Crystal	Space group	Method	Magnetic moment per atom [Bohr magnetons per atom]
hexagonal TaFePt	No. 189	GGA-PBE	0.69